Calculated properties

Substitutional P on the S site in SnPbS₂ (space group R3̄m) (1 in 14) was studied in DFT-PBEsol, where its lattice constant a equals 4.105 Å, its lattice constant c equals 20.20 Å, its mean distance from the doped site to its 6 nearest neighbours equals 2.830 Å and its change in volume per atom equals 0.096 %.

AlIn₂Sc₂N₅ (space group C2/m) was studied in DFT-r2SCAN, where its lattice constant a equals 10.59 Å, its lattice constant b equals 3.184 Å and its lattice constant c equals 7.773 Å.

Ga₃AlN₄ (space group P4̄3m) was studied in DFT-r2SCAN, where its lattice constant a equals 4.471 Å.

Zn₄CdSe₅ (space group Cm) was studied in DFT-PBEsol, where its lattice constant a equals 6.984 Å, its lattice constant b equals 4.042 Å, its lattice constant c equals 16.74 Å, its density equals 5.454 g/cm³, its mean distance to the nearest neighbour equals 2.451 Å and its mean distance from Cd to its 4 nearest neighbours equals 2.587 Å.

Within DFT-PBEsol, TiHfPb₂O₆ (space group P4mm) is found to have a lattice constant a of 3.998 Å, a density of 9.278 g/cm³, a mean distance to the nearest neighbour of 2.070 Å and a mean distance from Hf to its 5 nearest neighbours of 2.021 Å.

Within DFT-PBE, a (111) film of LiZn (about 14 Å thick) is found to have a lattice constant a of 4.362 Å, a mean distance to the nearest neighbour of 2.629 Å and a height between the outermost atoms of 13.46 Å.

Within DFT-PBEsol, AlIn₂Sb₃ (space group P3m1) is found to have a lattice constant a of 4.510 Å and a lattice constant c of 22.32 Å.

Within DFT-PBE, Cu₄Pt (space group Immm) is found to have a lattice constant a of 2.704 Å, a lattice constant b of 3.604 Å, a lattice constant c of 13.16 Å, a density of 11.63 g/cm³, a mean distance to the nearest neighbour of 2.557 Å and a shortest distance between two atoms of 2.535 Å.